Q: What does r²SCAN give for Mn9Cu2Al5 (space group P4mm)?
A: The largest atom-resolved magnetic moment is 3.66 Bohr magnetons, the net magnetization is 0.33 T and the magnitude of the spin polarization at the Fermi level is 57 %.

Task: estimate the RPBE result for a (100) slab of cubic CuCo5Te8 (space group No. 216).
Answer: COOH adsorption energy (RPBE) -0.10 eV, HCOO adsorption energy (RPBE) -0.51 eV and E_ads(COOH) − E_ads(HCOO) (RPBE) 0.41 eV